DFT results

ordered Cd<sub>0.2</sub>Zn<sub>0.8</sub>Se in I-4m2
functional: DFT (PBE)
volume: 24.7 Å³/atom

SnSiC2 in P-4m2, +3% biaxial strain in the (110) plane, other dimensions held
functional: DFT (PBEsol)
mean distance to the nearest neighbour: 2.022 Å
shortest distance from Si to its first shell of neighbours: 1.967 Å
longest distance from Si to its first shell of neighbours: 1.967 Å

titanium iron palladium silicide TiFePdSi<sub>2</sub> in I-4m2, on the lattice of ZrFePdSi2
functional: DFT (PBEsol)
density of states within about 0.2 eV of the Fermi level: 0.719 states/eV per atom

barium lanthanum manganese oxide Ba<sub>2</sub>La<sub>2</sub>Mn<sub>4</sub>O<sub>11</sub> in Cmmm
functional: r2SCAN meta-GGA
net magnetic moment: 0.84 μB/atom